Calculated properties

crystal; space group; case; theory; remark; result
CaRh2Sn2; Fmmm; -; DFT-PBEsol; -; "DOS near EF (about ±0.4 eV) 0.440 states/eV per atom; maximum phonon frequency at Γ (simulation cell) 240.5 cm⁻¹"
MoAlN2; I4_1/amd; -; DFT-r2SCAN; -; "crystal density 6.731 g cm⁻³; mean nearest-neighbour (NN) spacing 1.960 angstrom; lattice constant a 4.261 angstrom; c 8.205 angstrom; Mo-site bond length averaged over the 6 nearest neighbours 2.158 angstrom"
CaGa2Se2Te2; C2; -; DFT-PBEsol; -; low-frequency dielectric constant 13.1
NbZrCu2; P4mm; -; DFT-HSE06; -; bulk elastic modulus 145 GPa
CaRhO6Br; P312; -; DFT-r2SCAN; -; "crystal density 4.778 g cm⁻³; mean nearest-neighbour (NN) spacing 1.932 angstrom; lattice constant a 5.057 angstrom; c 5.004 angstrom; Br-site bond length averaged over the 6 nearest neighbours 1.865 angstrom"
Mg3Pb4S7; R-3m; [0001] axis strained uniaxially by +2.25%; DFT-r2SCAN; without LO-TO splitting; highest Γ-point phonon frequency 333 cm⁻¹
LiRuBr6; R-3; -; DFT-HSE06; not the ground state; volume per atom 27.8 Å³/atom
RbGaCl3; C2/m; -; DFT-r2SCAN; -; low-frequency dielectric constant 5.3